First-principles data

compound & space group & functional & average distance from the Hg site to its 6 nearest neighbors [Å] \\
\hline
Pb2HgSnSe2S2 & Pm & PBEsol & 2.878 \\
Zn2SnHgTe4 & C2/m & r²SCAN & 3.094 \\